Compound & Symmetry & Case & Method & Remark & Result \\
\hline
BaSrNi$_{6}$ & R$\bar{3}$m & pressure: 6 GPa & GGA-PBEsol & - & V/N 17 Å^3/atom \\
Pb6IrO & P-31m & - & SevenNet-l3i5 (machine-learned potential) & without LO-TO splitting & highest-frequency Γ mode without LO–TO splitting 187 1/cm \\